DFT results

crystal & symmetry & case & functional & remark & PAW-sphere p spin population of the atom [electrons] \\
\hline
polar orthorhombic hafnia & Pca2₁, orthorhombic & yttrium incorporated on the hafnium sublattice paired with zirconium incorporated on the hafnium sublattice (YHf–ZrHf), charge 0, spin 1/2, about C1 symmetry, nucleus: O with 2 Hf at 2.02 to 2.13 Å and 1 Y at 2.43 Å, 2.35 Å from the atom with the most spin & HSE & the electron may be partly the host's own & 0.308 \\
wurtzite AlN & P63mc & C on N's site next to O on N's site, charge +1, spin 1/2, about C1 symmetry, nucleus: N with 4 Al at 1.86 to 1.94 Å, 3.08 Å from the atom with the most spin & HSE & - & 0.038 \\
wurtzite gallium(III) nitride & P6₃mc, hexagonal & cadmium incorporated on the gallium sublattice paired with a gallium interstitial (Cd(Ga)–Gaᵢ), charge +1, spin 1/2, about Cs symmetry, nucleus: N with 4 Ga at 1.94 to 1.95 Å, 5.01 Å from the atom with the most spin, mean of 2 alike & HSE & this charge is never the stable one & 0.005 \\